r²SCAN+rVV10 gives the etch step (*Si)SiI3 + HCl(g) → *SiH + SiI3Cl(g) (HCl breaking the last Si-Si back bond) on H/Si(111) at a coverage of one H on every top-layer Si atom (computational cell spanning 1.15 nm² in the surface plane) a zero-point contribution to the activation barrier measured from the adsorbed reactant of -0.08 eV, a ZPE correction to ETS (referenced to the separated reactants) of -0.05 eV, a vibrational zero-point correction to ΔE_ads of the unreacted molecule of 0.03 eV and a ZPE correction to the reaction energy (separated reactants → separated products) of 0.05 eV.